{"formula": "surface reaction BN(ads) → B(ads) + N(ads) on Co/Si-terminated CoSi(100)", "xc": "rev-vdW-DF2", "remark": "the saddle has no imaginary mode on a rigid slab", "B-N bond length in the transition state (breaking bond) [Å]": 2.30, "net adsorbate charge at the transition state from Bader analysis [e]": -2.01, "zero-point energy correction to the forward activation energy [eV]": -0.04}
{"formula": "the reaction BH2N(C(CH3)(NCH3))(CH3)* → Me-amd* + BH2* on Ru(10-15)", "case": "Me-amd: N,N'-dimethylacetamidinate", "xc": "rev-vdW-DF2", "B-N bond length in the transition state (breaking bond) [Å]": 2.21, "magnitude of the TS imaginary frequency with the slab atoms held fixed [cm^-1]": 234, "net adsorbate charge at the transition state from Bader analysis [e]": -0.48, "zero-point energy correction to the forward activation energy [eV]": -0.04}